DFT (r2SCAN) gives Cs3LaNb2O8 [P-3m1] an energy separation between the two highest valence bands of 0.00 eV.

r2SCAN+rVV10 gives C19H15BrO3 [P-1] an energy separation between the two highest valence bands of 0.09 eV.

r2SCAN+rVV10 predicts that NaGa2Br3 [I4/mmm] has an energy separation between the two highest valence bands of 0.17 eV.

DFT (r2SCAN) gives rhombohedral BaAl2Sb2O7 [R32, No. 155] an energy separation between the two highest valence bands of 0.62 eV.

DFT (r2SCAN) predicts that monoclinic (NH4)3Ga2(PO4)3 [C2/c, No. 15] has an energy separation between the two highest valence bands of 0.00 eV.

DFT (r2SCAN) gives Cs2NaInF6 [Fm-3m] an energy separation between the two highest valence bands of 0.00 eV.

DFT (r2SCAN) predicts that Dion–Jacobson RbPb2Nb3O10 has an energy separation between the two highest valence bands of 0.10 eV.

DFT (r2SCAN) predicts that BaErReN4 [P21/m] has an energy separation between the two highest valence bands of 0.22 eV.